Computed values

r2SCAN meta-GGA run on rhombohedral HfSiC₂ [R3m, rhombohedral], -2% uniaxial strain along [0001] finished: ⟨ε_⊥⟩ = 0.528 %
DFT (PBEsol) run on cubic Laves phase SrPd2 [Fd-3m] finished: electronic density of states near the Fermi level (within about 0.2 eV) = 0.486 states/eV per atom, direction-averaged ω_p = 2.990 eV, ⟨ρλ⟩ (orientational average) = 22.87 10⁻¹⁶ Ω m²